First-principles data

KCaSb (P6_3/mmc), on the lattice of KSrSb
functional: hybrid DFT (HSE06)
calculated E_gap: 0.89 eV

InAl4P3Sb2 (R3m)
functional: SCAN0
calculated E_gap: 1.96 eV